Computed values

dissociative ionization of gas-phase PbOF by electron impact to give PbO⁺ + F + 2e⁻ by B2GP-PLYP-D3(BJ)//ωB97X-D3(BJ) (remark: not checked against measurements) → 0 K thermochemical limit for the reaction 11.89 eV
gas-phase ion-pair formation e⁻ + AlCl2(SMe) → AlCl2⁺ + SMe⁻ + e⁻ by CCSD(T)//ωB97X-D3(BJ) (remark: not checked against measurements) → 0 K thermochemical limit for the reaction 9.83 eV